DFT results

compound; symmetry; system; functional; remark; result
HfZrSi2; Amm2; -; TASK; -; "electronic density of states near the Fermi level (within about 0.2 eV) 0.223 states/eV per atom; mean Fermi speed 5.443 10⁵ m/s"
CdPt2; P-3m1; -; DFT-PBEsol; -; "electronic density of states near the Fermi level (within about 0.2 eV) 0.536 states/eV per atom; mean Fermi speed 6.156 10⁵ m/s; unscreened plasma energy averaged over polarisation directions 6.316 eV; Drude plasma frequency for light polarized in the basal plane 7.058 eV; bare c-axis plasma frequency ω_p,c 4.475 eV; mean ρ_0 × λ over crystal directions 8.765 10⁻¹⁶ Ω m²"
TiVPd2Si4; P4/mmm; -; DFT-PBEsol; -; "electronic density of states near the Fermi level (within about 0.2 eV) 0.598 states/eV per atom; polycrystalline shear modulus in the Voigt-Reuss-Hill approximation 26.48 GPa; Hill Young's modulus E_H 75.58 GPa; elastic stiffness constant C11 186.4 GPa; elastic stiffness constant C12 163.4 GPa; elastic stiffness constant C13 164.4 GPa"
CdCu4S4Se; R3m; -; r2SCAN+rVV10; -; electronic density of states near the Fermi level (within about 0.2 eV) 0.781 states/eV per atom
CrVMoTiC2; P4mm; -; LAK; -; electronic density of states near the Fermi level (within about 0.2 eV) 0.406 states/eV per atom
CoSi2Al6; P-62m; -; SCAN; -; electronic density of states near the Fermi level (within about 0.2 eV) 0.205 states/eV per atom
GaZr6Sb; Pm-3; with the lattice vectors of Ta6GaSb; mBEEF; -; electronic density of states near the Fermi level (within about 0.2 eV) 1.143 states/eV per atom
HfTaTi2N4; Cmmm; -; HISS; doubtful: the k-mesh, or the interpolation on it, may be too coarse; electronic density of states near the Fermi level (within about 0.2 eV) 0.371 states/eV per atom
MoNbSeTe3; P3m1; (0001) plane strained biaxially by +3%; PBEsol+SOC; -; "electronic density of states near the Fermi level (within about 0.2 eV) 0.608 states/eV per atom; maximum local spin moment 0.022 μB"
PtLaAs; I41md; (110) plane strained biaxially by -1.5%; DFT-HSE06; -; "electronic density of states near the Fermi level (within about 0.2 eV) 0.324 states/eV per atom; strain-induced change in total energy 6.357 meV atom⁻¹; mean in-plane stress (negative in compression) -3.079 GPa"
In2CO; R-3m; -; AM05; -; electronic density of states near the Fermi level (within about 0.2 eV) 0.122 states/eV per atom
SrYAl4; I-4m2; -; optB88-vdW; -; electronic density of states near the Fermi level (within about 0.2 eV) 0.686 states/eV per atom